First-principles data

We ran r2SCAN+rVV10 on the (001) surface of CoSn4 (space group I41/acd) (5.8 Å film) (remark: doubtful) and found that its density of states within about 0.2 eV of the Fermi level is 0.679 states/eV per atom.
When a neutral Mo vacancy (site 1 of 2) in NbMo2ReS8 (space group Pmm2) (24-atom cell) is calculated with r2SCAN+D3(BJ), the mean outward shift of the defect site's first shell of neighbours is -0.012 Å and the largest shift of a host atom is 0.053 Å.
We ran r2SCAN on Bi_{Te} (next to 2 Cd and 2 Mg) in MgCd3Te4 (space group Amm2, no. 38) (1 out of 16) and found that its substitution energy is 2.5 eV.
We ran HISS+SOC on the LiLa2TaO6(11-20) surface (space group R-3, no. 148) (t_film = 11.3 Å) (remark: doubtful: the cells may differ in a second way, such as a distortion that only some of them made, so their differences needn't come from the stated change) and found that its ionization potential is 8.0 eV.
We ran r2SCAN+D3(BJ) on neutral Va_{Te} (site 1 of 4) in VTe2 (space group P-6m2, no. 187) (36-atom simulation cell, Te-rich chemical potentials) (remark: doubtful: it includes the strain energy of another functional's geometry) and found that its formation energy is 0.5 eV.
When the PdFeOTe(100) surface (space group P4/nmm, no. 129) (t_film = 5.8 Å) is calculated with HISS, the net magnetic moment is 0.9 μB per atom.
We ran r2SCAN+SOC on the MoGeSi(100) surface (space group P4/nmm, no. 129) (t_film = 3.4 Å) (remark: doubtful: it includes the strain energy of another functional's geometry) and found that its surface energy is 2.0 J/m².
We ran r2SCAN on K2Mg2AsSb (space group P4mm) and found that its bulk modulus is 27 GPa.
When neutral W_{Cu} in WPt2Cu (space group P4/mmm, no. 123) (32-site supercell, all Δμ = 0 relative to the elemental phases) is calculated with N12 (remark: doubtful: it includes the strain energy of another functional's geometry), the formation energy is 1.3 eV.
We ran HSE06 on Ga2AlAsP2 (space group C222_1, no. 20) (remark: doubtful: it includes the strain energy of another functional's geometry) and found that its energy of mixing from Ga2AlP3 and Ga2AlAs3 in the I-4m2 structure is 7.977 meV/atom.
When Mo_{Ta} (site 1 of 3) in TiTa3Nb2C3 (space group P3m1, no. 156) (1 out of 12) is calculated with HSE12, the density of states within about 0.4 eV of the Fermi level is 0.272 states/eV per atom.
When LiN3 (space group R-3m) is calculated with GW (G0W0 from r2SCAN), the calculated band gap is 7.2 eV.
When neutral H_{i} in hexagonal LaH3O3 (28-site supercell, all Δμ = 0 relative to the elemental phases) is calculated with HSE06, the formation energy is 2.0 eV.
When a (101) film of Fe2Co2Pd (about 11 Å thick (on the ordered crystal's own axes), with Pt for the outermost Co) is calculated with PBEsol, the mean distance to the nearest neighbour is 2.420 Å, the height between the outermost atoms is 10.77 Å and the distance from a replaced site to the nearest atom of the rest of the film is 2.489 Å.
When the K2TlCl3(001) surface (space group Immm, no. 71) (t_film = 6.7 Å) is calculated with HSE06, the surface energy is 0.3 J/m².
When the MgTiAu4(010) surface (space group Cmmm, no. 65) (t_film = 4.3 Å) is calculated with r2SCAN, the mean distance to the nearest neighbour is 2.822 Å, the distance between the film's outermost nuclei is 2.905 Å and the shortest distance between two atoms is 2.822 Å.